First-principles data

## V₆O₇F₅ (Pm, no. 6)
r2SCAN+U results
spontaneous magnetization: 0.66 T
Fermi-level spin polarization: 100 %

## KGeH₂F₈ (P1̄, no. 2)
r²SCAN results
spontaneous magnetization: 0.073 T

## FeW₃B₃ (Cmcm, no. 63)
r²SCAN results
spontaneous magnetization: 0.25 T
Fermi-level spin polarization: -18 %

## VHgTl₂Cl₆ (I4/m, no. 87)
r2SCAN+U+rVV10 results
spontaneous magnetization: 0.14 T

## GaFeSc (Amm2, no. 38)
r²SCAN results
spontaneous magnetization: 0.42 T
Fermi-level spin polarization: -23 %

## Pt₄Rh₉Ti₁₁ (Cmmm, no. 65)
r²SCAN results
spontaneous magnetization: 0.043 T
Fermi-level spin polarization: -7 %

## hexagonal Co₇Th₂
r²SCAN results
spontaneous magnetization: 0.72 T
Fermi-level spin polarization: -60 %

## PdNi₃Co₂ (R3̄m, no. 166)
r²SCAN results
spontaneous magnetization: 1.11 T
Fermi-level spin polarization: -69 %